Simulation summary

[DFT (PBEsol)] NbCo₂Ge₂ [I4/mmm]: V/N = 13.5 Å³/atom
[mBEEF] Pd3V2S8 [P-3m1], sheet, 3 layers: ionization potential (IP) = 7.19 eV
[DFT (r2SCAN)] AuBa₂P [R3m], (11-20) surface, 4.6 Å thick film: ionization potential (IP) = 3.05 eV
[PBEsol+DMFT] Sc3Ta2NbC6 [C2/m], (010) surface, 4.8 Å film: largest paramagnetic-state d-shell local moment at long times = 0.000 Bohr magnetons, largest instantaneous d-shell magnetic moment = 1.631 Bohr magnetons, m*/m_band = 1.001
[r2SCAN+D3(BJ)-ATM] MgZnTe2 [Pna21]: theoretical band-gap energy = 2.54 eV
[DFT (LDA)] Pb₂Ru [I4/mcm]: density of states within about 0.4 eV of the Fermi energy = 0.901 states/eV per atom
[DFT (r2SCAN)] ThK₄O₄ [C2/m], (010) surface, 3.7 Å thick film: theoretical band-gap energy = 1.52 eV
[r2SCAN+D3(BJ)-ATM] SnTaS₃Se [P3m1], P_S center (site 2 of 3), 1/12 substitution: density of states within about 0.4 eV of the Fermi energy = 0.373 states/eV per atom
[DFT (PBEsol)] Ti₃NbO₈ [Cm], F_O center (site 3 of 8), 1/24 substitution: substitution energy = 0.64 eV
[HSE03+SOC] Bi₂CdCa₂ [Cmc2₁], (100) surface, 4.7 Å thick film: theoretical direct gap Eg,dir = 0.617 eV
[hybrid DFT (HSE06)] ilmenite-type VCuO₃ [R-3], Rh_V center, 1/8 substitution (remark: doubtful: the cell isn't fully relaxed): theoretical largest gap near EF = 1.455 eV, theoretical energy gap between occupied and unoccupied states = 0.000 eV
[v2-sregTM] PdPtSb2 [P-3m1], (10-10) surface, 7.1 Å film: density of states within about 0.2 eV of the Fermi energy = 0.684 states/eV per atom